DFT results

GGA-PBE run on ordered CuGa1.5Al1.5 (P-4m2), P = 20 GPa finished: DOS near EF (about ±0.2 eV) = 0.298 states/eV per atom
CHGNet 0.3.0+D3(BJ) (machine-learned potential) run on S2Se4Sn2Ti (P3m1), ε_[11-20] = +1%, uniaxial finished: E_strained − E_unstrained = 0.288 meV per atom, uniaxial stress (tension positive) = 0.416 GPa
rigid-ion Morse (force field) run on ordered Sr0.5Ca0.5ZrO3 (Cmmm) finished: VRH shear modulus G = 98.66 GPa, polycrystalline Young's modulus (Hill) = 247.9 GPa, Hill-averaged Poisson ratio = 0.257, longitudinal acoustic velocity (polycrystalline average) = 7.835 km/s, aggregate shear-wave velocity VS = 4.483 km/s, Debye characteristic temperature from elastic data = 619.2 K
rev-vdW-DF2 run on BGa2InN4 (P3m1), P = 12 GPa finished: electron effective mass m* = 0.22 m_e
HSE run on N5Sc4Y (I4/m), +1% (110) biaxial strain finished: calculated band gap = 0.92 eV
GGA-PBEsol run on AlNbRu2 (P4/mmm), ε_[100] = +1.2%, uniaxial finished: DOS near EF (about ±0.2 eV) = 0.310 states/eV per atom
MACE-MPA-0 (machine-learned potential) run on Mn4O3S3 (R32), +1.5% (0001) biaxial strain finished: E_strained − E_unstrained = 2.807 meV per atom, average in-plane stress (tensile positive) = 1.928 GPa
DFT-LDA run on CGe8Sn3 (Pm) finished: average volume per atom = 22.7 Å³ per atom
MACE-MPA-0 (machine-learned potential) run on AgIn2Ni3 (P-6m2) finished: VRH shear modulus G = 40.82 GPa, polycrystalline Young's modulus (Hill) = 106.5 GPa, C11 = 166.4 GPa, C12 = 79.09 GPa, C13 = 42.29 GPa, C33 = 163.5 GPa
PBE0@PBE run on α-O8P2Sr3, ε_[11-20] = +1%, uniaxial finished: calculated band gap = 8.19 eV
revPBE run on Sr2MgWO6 (strontium magnesium tungstate) (P4/mbm) (remark: doubtful: it includes the strain energy of another functional's geometry) finished: formation energy from the elements = -2.60 eV per atom
GGA-PBEsol run on Sr2SnTiO6 (P4/mmm) finished: calculated direct gap Eg,dir = 2.321 eV